F₈PbZr [I4̄m2]
functional: r2SCAN
density: 5.91 g/cm³
energy above competing phases: 23 meV/atom
cohesive energy: 4.58 eV/atom

Cu₅S₄Y [P3̄m1]
functional: r2SCAN+rVV10
density: 5.30 g/cm³
energy above competing phases: 119 meV/atom
cohesive energy: 4.40 eV/atom
states at Fermi level: 0.22 per eV per atom